compound; case; method; energy difference ΔE with respect to the unstrained lattice [meV/atom]; uniaxial stress as force per unit width (positive for tension) [N/m]
Ge₂SSe; 2D sheet, uniaxial strain εyy = +1%, y in-plane and ⊥ shortest lattice vector; GGA-PBEsol; 0.204; 0.169